Calculated properties

formula & system & functional & remark & result \\
\hline
SiH(NMe2)3 adsorbed on Si(100)-(2×1), with one NH2 and one H on each dimer, and every NH2 on the same side of the row & coverage 0.85 per nm², intact & HSE06-D3//r²SCAN+rVV10 & not checked against measurements & adsorbate binding energy E$_{b}$ (more negative = stronger binding) -0.69 eV \\
I atom adsorbed on Ru(0001) at an O precoverage of 11.8 nm⁻² & 1.02 nm² cell & rev-vdW-DF2 & this method missed its lab check on clean surfaces & adsorption energy ΔE$_{ads}$ (exothermic negative) -2.32 eV; ΔΔE_ads vs. clean surface (positive = weaker binding) 1.38 eV \\
Ge(OMe)4 adsorbed on hydroxylated α-Al2O3(0001), with 15.3 bridging OH per nm² & coverage 0.73 per nm², intact & r²SCAN+rVV10 & not checked against measurements & adsorbate binding energy E$_{b}$ (more negative = stronger binding) -1.01 eV \\
CH$_{3}$ adsorbed on Al-terminated γ-TiAl(110) & - & r²SCAN+rVV10//rev-vdW-DF2 & the same calculation in rev-vdW-DF2 missed its lab check; the slab's lower magnetic state isn't used & adsorption energy ΔE$_{ads}$ (exothermic negative) -1.69 eV; E$_{f}$ (vs. CH$_{4}$(g), H$_{2}$(g)) 0.66 eV \\
H2O adsorbed on hydroxylated monoclinic ZrO2(-111), with 4.5 bridging OH per nm² & coverage 0.75 per nm², intact & HSE06-D3//r²SCAN+rVV10 & not checked against measurements; a bond of the surface opens & adsorbate binding energy E$_{b}$ (more negative = stronger binding) -1.21 eV \\
CN adsorbed on the bare (111) facet of Cu & coverage 1.14 per nm², intact & r²SCAN+rVV10 & this method missed its lab check & adsorbate binding energy E$_{b}$ (more negative = stronger binding) -3.98 eV \\
CF3COOH adsorbed on amorphous SiO2 with 2.1 OSiMe3 and 2.1 OH per nm² & coverage 0.69 per nm², intact & ωB97M-V//r²SCAN+rVV10 & not checked against measurements; one small patch, and a learned potential made the glass; the surface is metastable, as it has a lower form; at best metastable, as a reacted form is lower in r2SCAN+rVV10 & adsorbate binding energy E$_{b}$ (more negative = stronger binding) -0.80 eV \\
Ir(acac)(CO)2 adsorbed on Ir(111) precovered with 6.2 CH3 per nm² & 1.61 nm² cell, acac: acetylacetonate & optB88-vdW//rev-vdW-DF2 & the same calculation in rev-vdW-DF2 missed its lab check on clean surfaces & adsorption energy ΔE$_{ads}$ (exothermic negative) -1.68 eV; ΔΔE_ads vs. clean surface (positive = weaker binding) 1.31 eV \\
aminosilane (CH3)3Si-N(CH3)2 on an otherwise adsorbate-free Pd(111) facet & coverage 0.95 per nm², intact & vdW-DF2 & the same calculation in r2SCAN+rVV10 missed its lab check & adsorbate binding energy E$_{b}$ (more negative = stronger binding) -0.89 eV \\
phenylamine adsorbed on an unpassivated tantalum (110) surface & coverage 0.81 per nm², intact & rev-vdW-DF2 & the same calculation in r2SCAN+rVV10 missed its lab check & adsorbate binding energy E$_{b}$ (more negative = stronger binding) -3.17 eV \\
atomic F adsorbed on fluorinated monoclinic HfO2(001), with 7.6 bridging F per nm² & coverage 0.95 per nm² & ωB97M-V//r²SCAN+rVV10 & not checked against measurements; one of several forms of this termination; the surface is metastable, as it has a lower form & adsorbate binding energy E$_{b}$ (more negative = stronger binding) -2.08 eV; energy of adsorption from half an isolated F$_{2}$ molecule -1.26 eV \\
AlMe3 adsorbed on bare tetragonal W2N(001), of the β-Mo2N type & coverage 0.68 per nm², intact & rev-vdW-DF2 & the same calculation in r2SCAN+rVV10 missed its lab check; counts from the monomer, though the vapour can be largely dimers; the surface is metastable, as it has a lower form & adsorbate binding energy E$_{b}$ (more negative = stronger binding) -2.66 eV \\